{"formula": "molybdenum manganese boride Mo2MnB2", "sg": "P4/mbm, #127", "case": "(2 2 1)-oriented surface", "xc": "DFT (r2SCAN)", "WF [eV]": 4.45}
{"formula": "scandium hafnium silicide ScHfSi2", "sg": "P2_1/m, #11", "case": "(0 0 1)-oriented surface", "xc": "DFT (r2SCAN)", "WF [eV]": 3.56}
{"formula": "Fe-Pt compound Fe4Pt", "sg": "I4/mmm, #139", "case": "(1 1 8)-oriented surface", "xc": "DFT (r2SCAN)", "WF [eV]": 4.13}
{"formula": "Mg-Ni compound Mg2Ni7", "sg": "C2/m, #12", "case": "(1 3 0)-oriented surface", "xc": "DFT (PBEsol)", "WF [eV]": 4.44}
{"formula": "Ir-Hf-In compound Ir2HfIn", "sg": "I4/mmm, #139", "case": "(1 1 0)-oriented surface", "xc": "DFT (r2SCAN)", "WF [eV]": 4.12}
{"formula": "yttrium cobalt telluride Y12Co6Te", "sg": "Im-3, #204", "case": "(1 0 0)-oriented surface", "xc": "DFT (r2SCAN)", "WF [eV]": 3.07}
{"formula": "Zr-Bi compound Zr8Bi", "sg": "Cmcm, #63", "case": "(0 4 1)-oriented surface", "xc": "DFT (r2SCAN)", "WF [eV]": 3.44}
{"formula": "SnV2O6", "sg": "P-31m", "case": "(10-11) surface", "xc": "DFT (r2SCAN)", "WF [eV]": 5.26}
{"formula": "Fe-Co compound Fe2Co5", "sg": "C2/m, #12", "case": "(1 1 2)-oriented surface", "xc": "DFT (r2SCAN)", "WF [eV]": 4.88}
{"formula": "Ti6MnRu5", "sg": "Immm", "case": "(100) surface, no spin", "xc": "DFT (r2SCAN)", "WF [eV]": 4.52}
{"formula": "Ba4AsS2", "sg": "Cmcm, #63", "case": "(0 0 1)-oriented surface", "xc": "DFT (r2SCAN)", "WF [eV]": 2.51}
{"formula": "Hf-V-Tc compound HfVTc", "sg": "Imma, #74", "case": "(1 0 0)-oriented surface", "xc": "DFT (r2SCAN)", "WF [eV]": 3.92}
{"formula": "antiperovskite Sc3InN", "sg": "Pm-3m, #221", "case": "(2 1 0)-oriented surface", "xc": "DFT (r2SCAN)", "WF [eV]": 3.33}
{"formula": "Ti-Nb-Tl compound Ti2NbTl", "sg": "Cmcm, #63", "case": "(1 1 0)-oriented surface", "xc": "DFT (r2SCAN)", "WF [eV]": 4.18}
{"formula": "orthorhombic Ni3Sb", "case": "(1 1 0)-oriented surface, spin polarization neglected", "xc": "DFT (PBEsol)", "WF [eV]": 4.46}
{"formula": "platinum indium silicide Pt5InSi", "sg": "P4/mmm, #123", "case": "(1 1 1)-oriented surface", "xc": "DFT (PBEsol)", "WF [eV]": 5.01}